First-principles data

With HSE06 hybrid DFT, we obtain for SrSn₂O₃ (space group Ibca) an E_form of -1.8 eV per atom.

Calculations on a (011̄2)-oriented surface of KSr₇Bi₃Te₃ (space group R3) with r²SCAN+rVV10 (remark: perhaps lowered by a distortion) yield a specific surface energy of 0.6 J/m^2.

Calculations on MnFeNi₄Rh₂ (space group I4/mmm) with r2SCAN meta-GGA yield a theoretical electronic band gap of 0.0 eV.

Calculations on Cs3Na2Ti8O18 (space group C2/m) with r2SCAN meta-GGA yield a theoretical electronic band gap of 0.0 eV.

Calculations on VNiSi (space group P4/nmm) with r2SCAN meta-GGA yield a largest atom-resolved magnetic moment of 1.33 μ_B, a μ_0M of 0.00 T, a magnitude of the spin polarisation of the Fermi-level density of states of 0.00 % and an energy change from FM to the most stable non-FM ordering of -104 meV per magnetic atom.

Calculations on GdSn₂₂TaO₄₈ (space group Cmm2) with r2SCAN meta-GGA (remark: the magnetic order is undecided) yield a largest atom-resolved magnetic moment of 6.81 μ_B, a μ_0M of 0.09 T and an energy change from FM to the most stable non-FM ordering of 0.0 meV per magnetic atom.

Calculations on a (010)-oriented surface of TaNi₅TeSe (space group Cmmm) (spin-paired calculation) with r²SCAN+rVV10 yield a specific surface energy of 0.3 J/m^2.

Calculations on Ba3Si (space group Cmcm) with r²SCAN+rVV10 yield a density of 4.02 g/cm³, a formation energy with respect to competing phases of 52 meV atom⁻¹ and a cohesion energy of 3.18 eV per atom.